{"formula": "amorphous In-Zn oxide (In:Zn = 5:1)", "case": "O atom (of those within 4 Å) whose 1s level changes most at an O vacancy (charge +2)", "xc": "HSE06 on r2SCAN geometries", "remark": "such values missed their lab check; a learned potential made the glass; some sites aren't minima in HSE06; some sites include a lasting rearrangement of the glass", "size of the quadrupole coupling C_Q of ¹⁷O (mean over the 8 sites where it's bonded to 3 In and 1 Zn) [MHz]": 2.68, "size of the quadrupole coupling C_Q of ¹⁷O (mean over the 13 sites where it's bonded to 4 In) [MHz]": 2.75}